First-principles data

CaCN2 (I4/mcm); DFT-HSE06; calculated direct band gap: 4.40 eV
As1 Au1 Cs2 (Fm3̄m); DFT-PBE; magnetic moment: 0.5 Bohr magnetons per atom
Ba2 Cu1 O5 Zr1 (P4/mmm); DFT-PBEsol; volumetric mass density: 6.33 g/cm³; DOS at the Fermi level: 0.10 per eV per atom
Mn3 O6 Os1 (P1); r2SCAN+U; atomic volume: 11 Å^3/atom